DFT results

With mBEEF, we obtain for a (110) slab of tetragonal WSi in #129 (11.2 Å film) a work function of 4.59 eV.

With PBEsol+D3(BJ), we obtain for the (110) surface of Mg2Zn3Al2 in C2/m (11.1 Å film) a work function of 3.68 eV.

Calculations on tetragonal WMoSn in #139 with r2SCAN yield a lattice constant a of 3.196 Å and a lattice constant c of 21.94 Å.

With HISS, we obtain for Cd3Se2Te in Imm2 a computed band gap of 1.64 eV.

With r2SCAN, we obtain for Bi_Ge in tetragonal Ba2Ga3Al4Ge in #115 (1 in 4) a lattice constant a of 4.647 Å, a lattice constant c of 10.76 Å, a mean distance from the doped site to its 4 nearest neighbours of 2.844 Å and a change in volume per atom of 2.087 %.

Calculations on monoclinic Ti7Nb3 in #12 with BEEF-vdW (remark: doubtful: it includes the strain energy of another functional's geometry) yield a formation energy of 0.07 eV per atom.

Calculations on Li_Si (site 2 of 3) in beta′-Mg9Si5 (1 in 10) with LDA yield a substitution energy of 0.86 eV.

With PBEsol, we obtain for a (10-10) film of Zr6CuAs2 (about 13 Å thick (on the ordered crystal's own axes), with Ti for the outermost Zr) a work function of 3.70 eV.

With r2SCAN, we obtain for a neutral Mo-on-Zr antisite in Zr2MoGe6 in C222 (36-atom cell) a mean outward shift of the defect site's first shell of neighbours of -0.053 Å and a largest shift of a host atom of 0.073 Å.

With HSEsol, we obtain for the (110) surface of MgNi2Al in P4/mmm (8.1 Å film) (remark: doubtful: it includes the strain energy of another functional's geometry) a surface energy of 1.63 J/m².

Calculations on the (0001) surface of Pt8Ag in P-31m (20.4 Å film) with MS1 (remark: doubtful: it includes the strain energy of another functional's geometry) yield a surface energy of 1.71 J/m².

With r2SCAN, we obtain for Se substituting for N (site 1 of 2) in Zn3N2 in Ia-3 (1 in 16) a computed gap between filled and empty levels of 0.000 eV.

With PBEsol, we obtain for Ni_Co in tetragonal Y2CoAg in #123 (1 in 8) a density of states within about 0.4 eV of the Fermi level of 0.779 states/eV per atom, a spin polarisation near the Fermi level of -4.75 %, a net spin moment of the cell of 3.294 μB and a largest spin moment on one atom of 0.769 μB.

With PBEsol, we obtain for a (110) slab of cubic RhPdNiAl in #216 (8.4 Å film) a density of states within about 0.2 eV of the Fermi level of 1.108 states/eV per atom, a spin polarisation near the Fermi level of -58.52 % and a largest spin moment on one atom of 0.604 μB.

Calculations on a (100) slab of tetragonal MgAg2GeS4 in #82 (14.1 Å film) with HSE06 yield a mean distance to the nearest neighbour of 2.306 Å, a distance between the film's outermost nuclei of 14.63 Å and a shortest distance between two atoms of 2.143 Å.

With PBEsol, we obtain for a (100) slab of Ta3V2C5 (about 9 Å thick ({211} on the underlying cubic axes), with W for the outermost Ta) a computed band gap of 0.00 eV.